DFT results

Task: estimate the GFN1-xTB (tight binding) result for trigonal Ge7Si (space group P3m1, #156) (+3% biaxial strain in (0001), no Poisson relaxation) (remark: doubtful: so small a gap may close between the k-points).
Answer: calculated band gap 0.0 eV

Task: estimate the LDA result for Sc4InN5 (space group Immm) (remark: doubtful: it includes the strain energy of another functional's geometry).
Answer: formation energy -1.8 eV per atom